First-principles data

Task: estimate the HSE12s result for cubic Ir₄YMg (#216) (remark: without LO-TO splitting).
Answer: highest-frequency Γ mode without LO–TO splitting 243 cm⁻¹

Q: What does r2SCAN+SOC give for tetragonal CrTa₃ (#123) ((100) plane strained biaxially by -2%)?
A: The average volume per atom is 16.1 A^3/atom.

Q: What does OFR2 give for tetragonal Rh₂LaSi₂N (#139) (+4.5% (100) biaxial strain, out-of-plane dimension fixed)?
A: The density of states within about 0.2 eV of the Fermi energy is 0.413 states/eV per atom, the E_strained − E_unstrained is 73.03 meV per atom and the average in-plane stress (tensile positive) is 15.06 GPa.

Q: What does r2SCAN give for Ruddlesden-Popper Sr2TiO4 (I4/mmm) (+4.5% shear strain between [100] and [001])?
A: The low-frequency dielectric constant is 59.5.
As measured, unstrained Sr2TiO4 (I4/mmm) has a static permittivity of 37 (ceramic, microwave frequency).

Task: estimate the MGGAC result for rhombohedral Ga₄InPAs₄ (#160) ((0001) plane strained biaxially by -0.75%).
Answer: calculated Eg^dir 1.408 eV

Q: What does PBEsol give for TiO₂-II (#60) ((001) plane strained biaxially by -1%)?
A: The lowest q = 0 optical phonon frequency ν_opt (minus sign if imaginary) is 149.3 cm⁻¹, the average ε∞ is 7.479 and the direction-averaged n(0) is 2.735.
Experiment gives unstrained TiO2 (phase not stated) a refractive index of 2.586. Experiment gives unstrained TiO2 (rutile, P42/mnm) an electronic permittivity of 7.33 (low temperature).

Task: estimate the WC result for tetragonal Rh₃WMg₂ (#123).
Answer: density of states within about 0.2 eV of the Fermi energy 0.628 states/eV per atom

Task: estimate the BEEF-vdW result for Ag2CdI4 (I-42m).
Answer: formation energy per atom -0.61 eV/atom

Q: What does PET-MAD-S 1.6 (machine-learned potential) give for orthorhombic ordered PbGe₀.₄Si₀.₆ (#44) (remark: doubtful: it relaxed to a cell whose proportions differ from the given one's by over 8%)?
A: The average volume per atom is 30.4 A^3/atom.

Task: estimate the Stillinger-Weber (force field) result for Cd3HgSTe3 (Pm) (at 1.5 GPa).
Answer: average volume per atom 30.5 A^3/atom

Q: What does PBEsol give for orthorhombic AgYBaS₃ (#63)?
A: The bulk elastic modulus is 57 GPa.

Q: What does MACE-MPA-0 (machine-learned potential) give for trigonal Sn₂TiSc₃N₂ (#156)?
A: The average volume per atom is 16.5 A^3/atom.

Q: What does r2SCAN give for orthorhombic In₂RhY (#63)?
A: The lattice constant a is 4.382 Å, the cell length b is 10.18 Å, the cell parameter along the c axis is 7.765 Å, the calculated density is 8.086 g/cm³, the mean distance to the closest neighbouring atom is 2.777 Å and the shortest Y–neighbor distance in the first coordination shell is 2.873 Å.

Task: estimate the r2SCAN result for monoclinic CdZnSr₂O₂S₂ (#8).
Answer: lowest q = 0 optical phonon frequency ν_opt (minus sign if imaginary) 55.81 cm⁻¹, average ε∞ 4.287 and direction-averaged n(0) 2.071

Task: estimate the PET-OMat-S (machine-learned potential) result for hexagonal In₃Ni₂Zr (#191).
Answer: formation energy per atom 0.00 eV/atom

Q: What does PBEsol give for tetragonal InPdMg₅ (#123)?
A: The average volume per atom is 20.9 A^3/atom.